DFT results

InP, (110) surface plane, 22.8 Å thin film
functional: PBEsol
mean distance to the nearest neighbour: 2.534 Å
distance between the film's outermost nuclei: 21.25 Å
shortest distance between two atoms: 2.510 Å

Ta4Nb2C3 in Cm
functional: PBE
density of states within about 0.4 eV of the Fermi level: 0.410 states/eV per atom

ZnCo₃Si₅ in P3m1
functional: SevenNet-0 (machine-learned potential)
lowest optical phonon at the zone centre (negative if imaginary): 47.13 cm⁻¹

CuRu3 in Pm-3m
functional: PBEsol
density of states within about 0.4 eV of the Fermi level: 1.462 states/eV per atom
spin polarisation near the Fermi level: 4.36 %
shear modulus (Hill average): 115.4 GPa
Young's modulus (Hill average): 304.8 GPa
highest zone-centre vibration of the computed cell: 222.4 cm⁻¹
largest spin moment on one atom: 0.421 μB

alpha-Ti in P63/mmc, (11-20) surface, 10.3 Å film
functional: PBE
work function: 3.2 eV
lab value: Ti (hcp, P63/mmc): work function 4.33 eV

GeSiO₄ in P2₁/c, (001) surface plane, 9.4 Å thin film
functional: HSE06@PBE
electron affinity: 4.0 eV

beta-Li₃N, neutral hydrogen at an interstitial site (Hᵢ), 24-site supercell
functional: PBE
remark: doubtful: the moment doesn't fit the electron count, so bands are partly filled on this k-mesh
net spin moment of the cell: 0.594 μB
largest spin moment on one atom: 0.091 μB

GeSnSTe in Amm2, nanosheet, 2 monolayers
functional: rev-vdW-DF2
cleavage energy: 0.5 J/m2

eta-Sn₄Au in Ccce, (001) surface plane, 13.0 Å thin film
functional: PBEsol
surface energy: 0.6 J/m2

cuprite-type Ag₂O, (111) surface plane, 11.1 Å thin film
functional: PBE
mean distance to the nearest neighbour: 2.087 Å
distance between the film's outermost nuclei: 9.715 Å
shortest distance between two atoms: 2.053 Å

layered hexagonal AlN, (101̄0) surface plane, 14.3 Å thin film
functional: MS2
ionization energy: 4.7 eV
lab value: AlN (P63mc): ionisation energy 9.5 eV (air-exposed epitaxial film, unchanged after sputter and anneal, synchrotron ARUPS)

AlGa₅N₆ in P31m
functional: PBE0@PBE
calculated band gap: 4.2 eV

HgSnN2 in P3m1, (11-20) surface, 5.3 Å film
functional: PBEsol
surface energy: 0.9 J/m2

InAg in P6̄m2
functional: LDA
density of states within about 0.2 eV of the Fermi level: 0.265 states/eV per atom
mean Fermi velocity: 11.69 10⁵ m/s

Hg₈Se₃STe₄ in P3m1
functional: PBE
remark: doubtful: it includes the strain energy of another functional's geometry
energy of formation: -0.2 eV/atom

SrNaAs in P6̄2m, selenium atom occupying an arsenic lattice site (Se_As) (next to 6 Na and 3 Sr), 1/9 substitution
functional: PBEsol
remark: doubtful
net spin moment of the cell: 0.362 μB
largest spin moment on one atom: 0.008 μB